Calculated properties

According to HSE06 on r2SCAN geometries, an O atom (bonded to 2 In and 2 Zn at 2.00 to 2.21 Å) in a-InGaZnO$_{4}$ (cooling rate 3 K/ps) (quenched sample no. 3, free of defects) (remark: such values missed their lab check; a learned potential made the glass) has a ¹⁷O QCC (C_Q) of 3.18 MHz.